Calculations on the Au_Ru defect (site 1 of 2) in Ru4RhAl5 intermetallic (P4/mmm) (substituted fraction x = 1/16) with DFT-r2SCAN yield a substitution energy of 0.06 eV.
With DSH, we obtain for the Na_Al defect in WAlO4 (tungsten aluminum oxide) (C2/m) (substituted fraction x = 1/6) a calculated widest gap near the Fermi level of 3.310 eV and a calculated gap between filled and empty levels of 3.310 eV.
Calculations on a NaFr2AsBr6(110) slab (Fm-3m) (film thickness 15.6 Å) with DFT-HSE06 yield a calculated band gap of 3.42 eV.
With DFT-PBEsol, we obtain for the (100) face of Pt8Ni intermetallic (I4/mmm) (film thickness 4.1 Å) (remark: doubtful) a net moment of 0.44 μB/atom.
With DFT-PBEsol, we obtain for a polonium(110) slab (Pm-3m) (film thickness 11.7 Å) (remark: doubtful) a density of states within about 0.2 eV of the Fermi level of 0.518 states/eV per atom.
Calculations on the neutral V_Bi defect (site 1 of 4) in Ca4Ni3Bi8 intermetallic (P-4m2) (30-atom supercell) with HISS (remark: doubtful: the cells may differ in a second way, such as a distortion that only some of them made, so their differences needn't come from the stated change) yield a density of states within about 0.4 eV of the Fermi level of 0.410 states/eV per atom.
With DFT-HSE06, we obtain for the (001) face of Li9BiSb2 (lithium bismuth antimonide) (Immm) (film thickness 13.9 Å) a surface energy of 0.56 J/m2.
With DFT-r2SCAN, we obtain for a CuGePS(11-20) slab (R3m) (film thickness 5.6 Å) a mean distance to the nearest neighbour of 2.230 Å, a distance between the film's outermost nuclei of 4.102 Å and a shortest distance between two atoms of 2.177 Å.
Calculations on CsTlK2S2 (cesium thallium potassium sulfide) (Pmn2_1) with SevenNet-l3i5 (machine-learned potential) yield a highest zone-centre vibration of the computed cell of 209.2 cm⁻¹.
With DFT (LDA), we obtain for the (10-10) surface of Fe5Si (P-3m1) (13.6 Å film) a density of states within about 0.2 eV of the Fermi level of 0.919 states/eV per atom, a spin polarisation near the Fermi level of -16.35 % and a largest spin moment on one atom of 2.628 μB.
With DFT-PBEsol, we obtain for the Mo_Nb defect (site 3 of 3) in Nb3HfCN2 (C2) (substituted fraction x = 1/15) a density of states within about 0.4 eV of the Fermi level of 0.406 states/eV per atom.
With DFT-r2SCAN, we obtain for ordered Ta0.25Nb0.75S2 (Immm) an energy of formation of -1.08 eV/atom.
With r2SCAN+rVV10, we obtain for Ga4Au4Pd3NiPt4 (I4mm) (remark: doubtful: it includes the strain energy of another functional's geometry) an energy of mixing from PtPdAuGa and PtNiAuGa in the P4mm structure of 10.43 meV/atom.
With DFT-r2SCAN, we obtain for MgSc3In2 (P-3m1) a calculated band gap of 0.00 eV.
Calculations on a neutral Fe-on-Rh antisite in RhFeNi2O6 (R3) (40-atom cell) with DFT-r2SCAN yield a calculated gap between filled and empty levels of 0.000 eV.
With DFT-r2SCAN, we obtain for the (010) face of Pb3SnSe4 (lead tin selenide) (C2/m) (film thickness 8.6 Å) a surface energy of 0.26 J/m2.